LuCuO$_{2}$ (space group R-3m, No. 166) by MACE-MPA-0 (machine-learned potential) -> bulk modulus 130 GPa
VRu (space group Imma, No. 74) by DFT (r2SCAN) -> bulk modulus 265 GPa
Ti$_{2}$NbCu$_{6}$ (space group P6/mmm, No. 191) by PET-MAD-S 1.6 (machine-learned potential) -> bulk modulus 132 GPa
Cd$_{3}$HgSeTe$_{3}$ (space group P3m1, No. 156) by DFT (r2SCAN) -> bulk modulus 43 GPa
Ti3V2Co3 (space group Immm) by MACE-MPA-0 (machine-learned potential) -> bulk modulus 181 GPa
TaPt6Sn (space group P4/mmm) by DFT (r2SCAN) -> bulk modulus 237 GPa
Rb$_{3}$SbTe$_{4}$ (space group I-43m, No. 217) by MACE-MPA-0 (machine-learned potential) -> bulk modulus 10 GPa
Ca$_{3}$Mg$_{6}$BiSb$_{2}$As$_{3}$ (space group P31m, No. 157) by PET-MAD-S 1.6 (machine-learned potential) -> bulk modulus 44 GPa
Ti$_{2}$CuAl (space group P2$_{1}$/m, No. 11) by PET-MAD-S 1.6 (machine-learned potential) -> bulk modulus 109 GPa
BeCP$_{2}$ (space group I-42d, No. 122) by PET-OMat-S (machine-learned potential) -> bulk modulus 37 GPa
NbRu$_{5}$Al$_{4}$ (space group P4/mmm, No. 123) by PET-OMAD-S (machine-learned potential) -> bulk modulus 210 GPa
BaIn2O4 (space group R-3m), on the lattice of BaBi2O4 by rev-vdW-DF2 -> bulk modulus 33 GPa